DFT results

gas-phase dissociation InMe2(acac)⁺ → InMe(acac)⁺ + CH3, acac: acetylacetonato
functional: ωB97M-V//ωB97X-D3(BJ)
remark: not checked against measurements
dissociation energy at 0 K: 0.73 eV